Computed values

Calculations on Ba2AgP [R-3m] with vdW-DF3-opt1 yield a conduction-band effective mass of 0.29 mₑ. Calculations on CsLiI2 [P4/nmm] with DFT-PBEsol (remark: doubtful: two programs disagree under PBEsol) yield a conduction-band effective mass of 0.44 mₑ. Calculations on BaBS3 [P1, #1] with DFT-r2SCAN yield a conduction-band effective mass of 1.16 mₑ. Calculations on BaSn2S3 (barium tin sulfide) [I4/mmm, #139] with DFT (LDA) (remark: doubtful: the gap is so narrow that the bands may be inverted) yield a conduction-band effective mass of 0.10 mₑ. With r2SCAN+rVV10, we obtain for Au2ZnSiTe4 [I-4] (remark: doubtful: the gap is so narrow that the bands may be inverted) a conduction-band effective mass of 0.03 mₑ. With DFT-HSE06, we obtain for Mg2PbI6 (magnesium lead iodide) [C2/m, #12] a conduction-band effective mass of 0.51 mₑ. Calculations on CaSrSeTe [R3m, #160] with DFT-r2SCAN yield a conduction-band effective mass of 0.38 mₑ. Calculations on CaNa2S2 (calcium sodium sulfide) [P-3m1, #164] with r2SCAN+rVV10 yield a conduction-band effective mass of 0.31 mₑ. Calculations on AgCuAl2Se4 (silver copper aluminum selenide) [I-4, #82] with vdW-DF2 yield a conduction-band effective mass of 0.09 mₑ. Calculations on MgCdZn2S4 (magnesium cadmium zinc sulfide) [R3m, #160] with DFT-r2SCAN yield a conduction-band effective mass of 0.21 mₑ. With LMBJ, we obtain for PbSi5 (lead silicide) [C2/m, #12] (remark: doubtful) a conduction-band effective mass of 0.24 mₑ. Calculations on In2TaAsO8 [Cmmm, #65] with r2SCAN+D3(BJ) (remark: doubtful) yield a conduction-band effective mass of 0.59 mₑ. With DFT-r2SCAN, we obtain for CsAgCdSe2 [Cmme] a conduction-band effective mass of 0.28 mₑ. Calculations on LaCdAsO [P4/nmm, #129] with DFT (LDA) yield a conduction-band effective mass of 0.16 mₑ. Calculations on ordered BaS0.25Se0.75 [P4/mmm, #123] with HSE03 (remark: doubtful) yield a conduction-band effective mass of 0.42 mₑ. With AM05+U, we obtain for cadmium metaniobate (CdNb2O6) [C2/m, #12] (remark: doubtful) a conduction-band effective mass of 1.67 mₑ.